Computed values

r2SCAN gives the (112) surface plane of NaCuTe [P4/nmm, #129] a surface energy σ of 0.3 J/m^2.
r2SCAN gives the (20-21) surface plane of LaMgIn [P-62m, #189] a surface energy σ of 1.0 J/m^2.
r2SCAN gives the (001) surface of Ti4MoAl3 [I4/mmm] a surface energy σ of 1.9 J/m^2.
r2SCAN gives the (211) surface of PtCu3 [Pm-3m] a surface energy σ of 1.9 J/m^2.